Crystal; Theory; Remark; Result
Zn(0001)/Na3Sb(0001); r²SCAN+rVV10; this method failed a lab check: work of separation; work per unit area to separate the interface into two free surfaces 0.64 J/m2
Sr3Al on amorphous Al2O3; DFT-r2SCAN; a learned potential made the glass; vacuum WF of the gate electrode with the dielectric removed 2.622 eV
Mg2Y on GaN(000-1); r²SCAN with HSE06 band edges; this method failed its lab check; "n-type Schottky barrier 3.07 eV; p-type Schottky barrier 0.08 eV"
interface between Ni(001) and Si-terminated La2SiO5(010) (X1 oxyorthosilicate structure); r²SCAN+rVV10; -; interfacial spacing d 1.57 Å